DFT results

r2SCAN meta-GGA run on Y2AlSi2 (space group Immm) finished: incompressibility = 92 GPa
r2SCAN meta-GGA run on tetragonal Sc2Ba3F12 (space group P4/mbm) finished: incompressibility = 67 GPa
DFT-LDA run on trigonal MnW5B18 (space group P3m1) finished: incompressibility = 304 GPa
r2SCAN meta-GGA run on tetragonal InPd2O4 (space group I4_1/a) finished: incompressibility = 165 GPa
GGA-PBEsol run on tetragonal Nb5Te4 (space group I4/m) finished: incompressibility = 103 GPa
r2SCAN+U run on Mn3(BO3)2 (space group Pnnm) finished: incompressibility = 133 GPa
r2SCAN meta-GGA run on Hf6FeAl2 (space group P-62m) finished: incompressibility = 117 GPa
r2SCAN+rVV10 run on trigonal Zr2O (space group P312) finished: incompressibility = 167 GPa
r2SCAN+rVV10 run on hexagonal Sn3AgTi5 (space group P6_3/mcm) finished: incompressibility = 121 GPa
r2SCAN meta-GGA run on PrCrGe3 (space group P63/mmc) finished: incompressibility = 81 GPa
r2SCAN meta-GGA run on rhombohedral ThCeN2 (space group R-3m) finished: incompressibility = 138 GPa
r2SCAN+rVV10 run on hexagonal CrTiC2 (space group P6_3/mmc) finished: incompressibility = 265 GPa
r2SCAN+U run on triclinic Mg8Cu15GeO32 (space group P1) finished: incompressibility = 90 GPa
r2SCAN meta-GGA run on hexagonal ReZrSi (space group P-62m) finished: incompressibility = 221 GPa
r2SCAN meta-GGA run on orthorhombic Cu3Ca2 (space group Cmce) finished: incompressibility = 57 GPa
r2SCAN+rVV10 run on cubic Au7Rh (space group Fm-3m) finished: incompressibility = 177 GPa